Simulation summary

When LaC2 (Fm-3m) is calculated with PBEsol, the formation energy is 1.9 eV/atom. As measured, LaC2 (I4/mmm) has a formation enthalpy of -17 kcal/mol (298 K). We ran r2SCAN on Ti3Co5 (P4/mmm) and found that its volume is 13 Å³/atom. We ran optB88-vdW on Mo6Co7 (R-3m) and found that its density of states within about 0.4 eV of the Fermi level is 1.327 states/eV per atom, its spin polarisation near the Fermi level is -5.62 % and its largest spin moment on one atom is 0.982 μB. When Sr2AgSn (P21/m) is calculated with r2SCAN, the density is 4.960 g/cm³, the mean distance to the nearest neighbour is 3.119 Å, the lattice constant a is 6.415 Å, the lattice constant b is 4.913 Å, the lattice constant c is 9.110 Å and the β of the conventional cell is 110.5 °. We ran r²SCAN+D3(BJ) on SbS2 (Pa-3) and found that its density of states within about 0.4 eV of the Fermi level is 0.588 states/eV per atom and its energy relative to the C2/m structure is 255.7 meV/atom. We ran r2SCAN on PdPt5B2 (Immm) and found that its volume is 14 Å³/atom. We ran r2SCAN on ZnCd3STe3 (P3m1) and found that its volume is 31 Å³/atom. We ran rigid-ion Morse (force field) on SrCaMg4O6 (C2/m) and found that its volume is 12 Å³/atom.